First-principles data

r2SCAN predicts that hexagonal Mg₂Ni has a magnetic moment of 0.00 μB/atom.

r2SCAN+rVV10 predicts that tetragonal LaNiPO in P4/nmm has a magnetic moment of 0.00 μB/atom.

r2SCAN+rVV10 gives tetragonal GeAs a magnetic moment of 0.00 μB/atom.

r2SCAN gives monoclinic KYbSi₂O₆ in C2/c a magnetic moment of 0.00 μB/atom.

r2SCAN predicts that tetragonal Sr₂TaWO₆ in I4/m has a magnetic moment of 0.00 μB/atom.

r2SCAN predicts that hexagonal BaCdSn in P6̄2m has a magnetic moment of 0.00 μB/atom.

HSE06 gives rhombohedral CsBaF₃ in R3c a magnetic moment of 0.00 μB/atom.

HSE06 predicts that orthorhombic Na₂S₂O₇ in Fmm2 has a magnetic moment of 0.00 μB/atom.

PBE predicts that rhombohedral Gd₃PSe₃ in R3c has a magnetic moment of 1.00 μB/atom.

r2SCAN predicts that monoclinic Na₅FeO₃ in Cm has a magnetic moment of 0.00 μB/atom.

HSE06 gives tetragonal CaFeO₂ in I4₁/amd a magnetic moment of 0.00 μB/atom.

r2SCAN+U predicts that ZnVP2O7 in P21/c has a magnetic moment of 0.00 μB/atom.

r2SCAN+D4 gives hexagonal Ga₂TiBr₆ in P6₃mc a magnetic moment of 0.00 μB/atom.

r2SCAN predicts that trigonal Rb₃NaBe₂F₈ in P3̄m1 has a magnetic moment of 0.00 μB/atom.

r2SCAN predicts that monoclinic Ba₂LaNbO₆ in P2₁/c has a magnetic moment of 0.00 μB/atom.

r2SCAN+rVV10 predicts that orthorhombic CuHgSI in Pna2₁ has a magnetic moment of 0.00 μB/atom.

r2SCAN predicts that Ti2TcNi in Fm-3m has a magnetic moment of 0.00 μB/atom.

r2SCAN gives KPd2Pb2 in I4/mmm a magnetic moment of 0.00 μB/atom.

r2SCAN+U predicts that monoclinic Be₂MoI₂Cl₅ in Pc has a magnetic moment of 0.00 μB/atom.

r2SCAN+rVV10 gives Ru2Br5Cl13 in P1 (remark: the magnetic order is undecided) a magnetic moment of 0.20 μB/atom.

r2SCAN gives NaCl-type YC a magnetic moment of 0.00 μB/atom.

r2SCAN+rVV10 gives ScBr2F in Immm a magnetic moment of 0.00 μB/atom.

r2SCAN gives tetragonal Eu₂RhH₅ in I4mm a magnetic moment of 1.75 μB/atom.

r2SCAN gives orthorhombic CaRe₂O₇ in Cmc2₁ a magnetic moment of 0.00 μB/atom.